Calculated properties

According to DFT (r2SCAN), zinc-blende InP (+1% biaxial strain in the (110) plane) has an energy relative to the unstrained cell of 2.155 meV/atom and a mean in-plane stress, positive in tension of 1.329 GPa. At the DFT (LDA) level, Mg₄PdCu (I422) shows a formation energy of -0.33 eV/atom. At the AM05 level, HfZrGe2Sb2 (Imma) shows a density of states within about 0.4 eV of the Fermi level of 0.353 states/eV per atom. At the r2SCAN+rVV10 level, Lu₂S₂BrI (Pmm2) shows an electron effective mass of 0.58 m_e.